Q: What does PBEsol+DMFT give for RhHf (Pm-3m)?
A: The largest lasting magnetic moment of any d shell in the paramagnetic regime is 0.086 μ_B, the maximum equal-time d-shell moment is 1.230 μ_B and the mass enhancement m*/m is 1.067.

Q: What does PBEsol+DMFT give for Zr2VW (R-3m)?
A: The largest lasting magnetic moment of any d shell in the paramagnetic regime is 2.370 μ_B and the maximum equal-time d-shell moment is 2.807 μ_B.

Task: estimate the PBEsol+DMFT result for SmRh3B (Pm-3m).
Answer: largest lasting magnetic moment of any d shell in the paramagnetic regime 0.111 μ_B, maximum equal-time d-shell moment 1.222 μ_B and mass enhancement m*/m 1.192

Task: estimate the PBEsol+DMFT result for VZn3 (P6_3/mmc).
Answer: largest lasting magnetic moment of any d shell in the paramagnetic regime 2.049 μ_B and maximum equal-time d-shell moment 2.807 μ_B

Task: estimate the PBEsol+DMFT result for PtNi4 (I4/m) (under uniaxial strain of -4.5% in the [110] direction).
Answer: largest lasting magnetic moment of any d shell in the paramagnetic regime 0.326 μ_B, maximum equal-time d-shell moment 1.051 μ_B and mass enhancement m*/m 2.039

Task: estimate the PBEsol+DMFT result for L12 CrPt3.
Answer: largest lasting magnetic moment of any d shell in the paramagnetic regime 3.528 μ_B and maximum equal-time d-shell moment 3.770 μ_B

Task: estimate the PBEsol+DMFT result for SrNiSiGe2 (Fmm2).
Answer: largest lasting magnetic moment of any d shell in the paramagnetic regime 0.026 μ_B, maximum equal-time d-shell moment 0.967 μ_B and mass enhancement m*/m 1.070

Task: estimate the PBEsol+DMFT result for ordered Zr0.5Ti0.5 (P-6m2) (superlattice period 3 + 3).
Answer: largest lasting magnetic moment of any d shell in the paramagnetic regime 0.156 μ_B, maximum equal-time d-shell moment 1.671 μ_B and mass enhancement m*/m 1.117

Task: estimate the PBEsol+DMFT result for Fe4Ga3 (I4/mmm).
Answer: largest lasting magnetic moment of any d shell in the paramagnetic regime 1.743 μ_B and maximum equal-time d-shell moment 2.307 μ_B

Q: What does PBEsol+DMFT give for MoSi (P4/nmm) (lattice fixed to that of MoAl)?
A: The largest lasting magnetic moment of any d shell in the paramagnetic regime is 0.072 μ_B, the maximum equal-time d-shell moment is 1.746 μ_B and the mass enhancement m*/m is 1.095.

Q: What does PBEsol+DMFT give for TiGeAs (I4mm)?
A: The largest lasting magnetic moment of any d shell in the paramagnetic regime is 0.000 μ_B, the maximum equal-time d-shell moment is 1.634 μ_B and the mass enhancement m*/m is 1.108.

Task: estimate the PBEsol+DMFT result for CsCl-type NiMn (+4.5% uniaxial deformation along [001], cell otherwise fixed).
Answer: largest lasting magnetic moment of any d shell in the paramagnetic regime 3.707 μ_B and maximum equal-time d-shell moment 3.827 μ_B